Calculated properties

LaFeAl4(0 0 1) slab (Pmma), 6.9 Å film
functional: optPBE-vdW
workfunction: 3.27 eV

HfRhCuZn (F-43m), (110) surface, 6.6 Å film
functional: r²SCAN+SOC
workfunction: 4.28 eV

MgZrPdZn (F-43m), (110) surface, 18.3 Å film
functional: r²SCAN
workfunction: 3.90 eV

SrPdAuAs2, (100) film, about 9 Å thick (on the ordered crystal's own axes), with Cu for the outermost Au
functional: r²SCAN
workfunction: 3.93 eV